Calculated properties

Q: What does PBEsol ΔSCF on HSE06 geometries give for a C atom (bonded to 4 Si at 1.80 to 1.91 Å; 1.8 Å from the defect's centre; 0.3 Å into the 4H-SiC from the interface) at a Si dangling bond (backed by three C) (charge +1; 0.6 Å into the 4H-SiC from the interface) in a stack of SiO₂ on (1-100)-oriented SiC (4H polytype) (remark: atoms' shifts narrowly missed their lab check; one small model of the interface)?
A: The C 1s core-level shift (CLS) referenced to the same atom in the defect-free cell is 0.95 eV, the C 1s binding-energy shift excluding final-state screening, vs. the same atom with no defect is 1.07 eV and the C 1s ΔBE, final-state part (with defect minus without, same atom) is -0.12 eV.

Q: What does LAK + Landauer transport give for Ni at the Σ5 (001) twist grain boundary in bcc Mo (substituting for Mo, 1.01 solute atoms per nm²) (remark: the same calculation in r2SCAN missed its lab check on pure metals' clean boundaries; may not be converged)?
A: The excess specific resistance relative to the clean boundary is 0 fΩ m², the RA product is 1.19 fΩ m², the mean electron reflectance is 58.7 % and the area-normalised Landauer conductance, G/A is 0.4942 ×10¹⁵ S/m².